First-principles data

Q: What does transition-state theory on r2SCAN+rVV10 (no better than guessing on published processes) give for the initial uptake of tricarbonyl(1,3-cyclohexadiene)ruthenium after the inhibitor acetylacetone (enol) (100 Pa; a full layer wherever it stays) on bare TiN(100) versus amorphous SiO2 with 4.1 OH per nm² (partial pressure of the precursor: 10 Pa) (remark: this method missed its lab check on sticking probabilities; first steps on ideal surfaces, not a film's selectivity; one patch of a glass that a learned potential made; the limits are for a further step that takes 1 s or no time; the slab has a lower form; this approach missed its lab check on selectivity; uptake on SiO2 may be too low; uptake on TiN(100) may be too low)?
A: The lower bound on log₁₀(r_TiN(100)/r_SiO2) at 150 °C is -33.9, the lower bound on log₁₀(r_TiN(100)/r_SiO2) at 250 °C is -27.6, the lower bound on log₁₀(r_TiN(100)/r_SiO2) at 350 °C is -23.4, the upper end of the estimated range of log10 of the TiN(100)-to-SiO2 uptake rate ratio at 150 °C is -26.1, the upper end of the estimated range of log10 of the TiN(100)-to-SiO2 uptake rate ratio at 250 °C is -19.0 and the upper end of the estimated range of log10 of the TiN(100)-to-SiO2 uptake rate ratio at 350 °C is -16.3.